At the optB88-vdW level, Mg3Sc4Rh (P4/mmm) (remark: doubtful: it includes the strain energy of another functional's geometry) shows a heat of formation of -0.3 eV/atom.
At the HSE06 hybrid DFT level, In$_{5}$AlN$_{6}$ (indium aluminum nitride) (No. 65) shows a heat of formation of 0.1 eV/atom.
According to HSE06 hybrid DFT, LaCuIrP$_{2}$ (lanthanum copper iridium phosphide) (No. 119) has a heat of formation of -0.9 eV/atom.
At the DFT-LDA level, the Nb-Cr-Mo compound Nb$_{2}$Cr$_{3}$Mo (No. 166) shows a heat of formation of 0.0 eV/atom.